DFT results

## tetragonal Sc₂WSi₂ [P4/mbm]
r²SCAN results
field gradient Vzz (Sc): -1.87 ×10²¹ V/m²
field gradient's asymmetry (Sc): 0.23
quadrupole coupling size (Sc): 9.95 MHz
highest NQR line (Sc): 2.12 MHz
field gradient Vzz (W): 33.3 ×10²¹ V/m²
field gradient's asymmetry (W): 0.00

## orthorhombic Cu₅Ga₃ [Cmmm]
r²SCAN results
absorption of a small sphere in water (400 to 700 nm): 17 μm²/μm³
absorption of a small sphere in water (700 to 1350 nm): 2.6 μm²/μm³

## monoclinic C₇H₅CuN₄S [P2₁/c]
HSE06 results
calculated band gap: 2.51 eV

## RbAuH [Cmmm]
r2SCAN+rVV10 results
nearest neighbours (Au–H): 1.68 Å
nearest neighbours (Rb–H): 2.91 Å